First-principles data

CdGd3O (space group R-3m) by r²SCAN → heat of formation -1.37 eV atom⁻¹
Sr2RuRhO6 (space group R-3) by GGA-PBEsol → heat of formation -1.82 eV atom⁻¹
Ba2PbTe3 (space group P-3m1) by PET-OMat-S (machine-learned potential) → heat of formation -1.32 eV atom⁻¹
HfN2OZr (space group I4mm) by LDA (remark: doubtful: it includes the strain energy of another functional's geometry) → heat of formation -2.51 eV atom⁻¹
AsB4NSb2 (space group Amm2) by GGA-PBEsol → heat of formation 0.51 eV atom⁻¹
Hf3Pt (space group Cmcm) by HSE → heat of formation -0.61 eV atom⁻¹
Ag2Ga2La (space group I4/mmm) by LAK (remark: doubtful: it includes the strain energy of another functional's geometry) → heat of formation -0.37 eV atom⁻¹
In2Rh (space group Fm-3m) by PET-MAD-S 1.6 (machine-learned potential) → heat of formation -0.41 eV atom⁻¹